| formula | case | method | remark | relative energy with respect to the wurtzite film [meV per formula unit] |
|---|---|---|---|---|
| AlN, layered hexagonal, buckling suppressed by constraint, cation-site dopants Mg (8.33%) and Hf (8.33%) | clamped to the wurtzite phase's (0001) plane at -1% biaxial strain, one quasi-random Al40Mg4Hf4N48 cell | r²SCAN+rVV10 | not checked against measurements | 396.7 |
| AlN, layered hexagonal, buckling suppressed by constraint, cation-site dopants Zn (16.7%) and Hf (16.7%) | clamped to the wurtzite phase's (0001) plane at -1% biaxial strain, one quasi-random Al32Zn8Hf8N48 cell | HSE06 on r²SCAN+rVV10 geometries | not checked against measurements | 387.2 |
| GaN, layered hexagonal, buckling suppressed by constraint, cation-site dopants Zn (16.7%) and Hf (16.7%) | clamped to the wurtzite phase's (0001) plane at 0% biaxial strain, one quasi-random Ga32Zn8Hf8N48 cell | DFT-PBEsol | not checked against measurements | 353.0 |
| layered hexagonal (held flat) Al0.75Sc0.25N with O on 6.25% of the anion sites and compensating vacancies on 2.08% of the cation sites | clamped to the wurtzite phase's (0001) plane at -1% biaxial strain, one quasi-random Al35Sc12N45O3 cell | DFT-PBEsol | not checked against measurements | 308.7 |
| GaN, layered hexagonal, buckling suppressed by constraint, cation-site dopants Mg (16.7%) and Zr (16.7%) | clamped to the wurtzite phase's (0001) plane at -2% biaxial strain, one quasi-random Ga32Mg8Zr8N48 cell | DFT-PBEsol | not checked against measurements | 423.9 |
| layered hexagonal AlN, held flat, with Hf substituted on 6.25% of cation sites and 2.08% of cation sites left vacant for charge compensation | clamped to the wurtzite phase's (0001) plane at -2% biaxial strain, one quasi-random Al44Hf3N48 cell | r²SCAN+rVV10 | not checked against measurements | 499.8 |
| GaN, layered hexagonal, buckling suppressed by constraint, cation-site dopants Mg (16.7%) and Si (16.7%) | clamped to the wurtzite phase's (0001) plane at +2% biaxial strain, one quasi-random Ga32Mg8Si8N48 cell | DFT-PBEsol | not checked against measurements | 405.1 |
| GaN, layered hexagonal, buckling suppressed by constraint, cation-site dopants Mg (8.33%) and Si (8.33%) | clamped to the wurtzite phase's (0001) plane at 0% biaxial strain, one quasi-random Ga40Mg4Si4N48 cell | HSE06 on r²SCAN+rVV10 geometries | not checked against measurements | 547.2 |
| AlN, layered hexagonal, buckling suppressed by constraint, cation-site dopants Ca (8.33%) and Ti (8.33%) | clamped to the wurtzite phase's (0001) plane at 0% biaxial strain, one quasi-random Al40Ca4Ti4N48 cell | r²SCAN+rVV10 | not checked against measurements | 366.7 |
| In-doped layered hexagonal GaN (8.33% of cation sites, layers held flat) | clamped to the wurtzite phase's (0001) plane at +2% biaxial strain, one quasi-random Ga44In4N48 cell | DFT-PBEsol | not checked against measurements | 450.4 |
| GaN, layered hexagonal, buckling suppressed by constraint, cation-site dopants Ca (8.33%) and Ti (8.33%) | clamped to the wurtzite phase's (0001) plane at -2% biaxial strain, one quasi-random Ga40Ca4Ti4N48 cell | DFT (LDA) | not checked against measurements | 561.6 |
| layered hexagonal AlN, held flat, with Zr substituted on 6.25% of cation sites and 2.08% of cation sites left vacant for charge compensation | clamped to the wurtzite phase's (0001) plane at -3% biaxial strain, one quasi-random Al44Zr3N48 cell | DFT-PBEsol | not checked against measurements | 510.5 |